{"formula": "Co₄Ga₃Sc", "sg": "P4/mmm", "xc": "r²SCAN", "real part of the dielectric function at 633 nm": 8.0, "absorptive part ε_2 of the complex permittivity for 633 nm light": 20}
{"formula": "B₂FeW", "sg": "Amm2", "xc": "r²SCAN", "real part of the dielectric function at 633 nm": 0.63, "absorptive part ε_2 of the complex permittivity for 633 nm light": 25}
{"formula": "Hf₂N₂Sc", "sg": "Immm", "xc": "r²SCAN", "real part of the dielectric function at 633 nm": 2.2, "absorptive part ε_2 of the complex permittivity for 633 nm light": 11}
{"formula": "Cu₂Zn₃", "sg": "Fdd2", "xc": "r²SCAN", "real part of the dielectric function at 633 nm": -11, "absorptive part ε_2 of the complex permittivity for 633 nm light": 29}
{"formula": "CuMgZn", "sg": "Imma", "xc": "r²SCAN", "real part of the dielectric function at 633 nm": -18, "absorptive part ε_2 of the complex permittivity for 633 nm light": 18}
{"formula": "AgBiMg₂", "sg": "P4/mmm", "xc": "r²SCAN", "real part of the dielectric function at 633 nm": -19, "absorptive part ε_2 of the complex permittivity for 633 nm light": 18}
{"formula": "Bi₄Rh₇S₄", "sg": "C2/m", "xc": "r²SCAN", "real part of the dielectric function at 633 nm": 4.3, "absorptive part ε_2 of the complex permittivity for 633 nm light": 20}
{"formula": "MoNbTa", "sg": "I4mm", "xc": "r²SCAN", "real part of the dielectric function at 633 nm": -1.3, "absorptive part ε_2 of the complex permittivity for 633 nm light": 24}
{"formula": "PdPt2Au8", "sg": "C2/m", "xc": "r²SCAN", "real part of the dielectric function at 633 nm": -7.9, "absorptive part ε_2 of the complex permittivity for 633 nm light": 17}
{"formula": "Remeika phase La₃Rh₄Sn₁₃", "xc": "r²SCAN", "real part of the dielectric function at 633 nm": 2.2, "absorptive part ε_2 of the complex permittivity for 633 nm light": 29}
{"formula": "CaRuSi₃", "sg": "I4mm", "xc": "r²SCAN", "real part of the dielectric function at 633 nm": -9.1, "absorptive part ε_2 of the complex permittivity for 633 nm light": 18}
{"formula": "LaSc₆Y", "sg": "P-6m2", "xc": "r²SCAN", "real part of the dielectric function at 633 nm": -0.74, "absorptive part ε_2 of the complex permittivity for 633 nm light": 21}